First-principles data

We ran r²SCAN on HSE06 geometries on interstitial Ir in zinc-blende GaAs (F-43m) (charge +2, spin 1/2, about Cs symmetry, nucleus: As with 1 Ir at 2.44 Å and 3 Ga at 2.48 Å, 2.44 Å from the atom with the most spin) (remark: the isotropic part lacks core polarization; in a test radical the isotropic part was over 25% off the all-electron value) and found that its ⁷⁵As isotropic hyperfine coupling constant a_iso is 129 MHz and its b(⁷⁵As) (anisotropic hf term, A∥ = a + 2b) is 40.9 MHz.